First-principles data

rhombohedral RbO3Cl (R3m), +1.6% uniaxial strain along [1-100], other dimensions held / PBE0 / theoretical band-gap energy 7.78 eV
cubic perovskite BaSnO3, started as Amm2 / TPSS / theoretical band-gap energy 1.00 eV [measured: band gap 3.0 eV (cubic perovskite, indirect, approximate)]
TaMo2B6 (P6/mmm) / DFT-PBEsol / theoretical band-gap energy 0.00 eV
tetragonal ordered Hf0.5Zr0.5O2 (P-4m2) / HSE06@PBE / theoretical band-gap energy 6.29 eV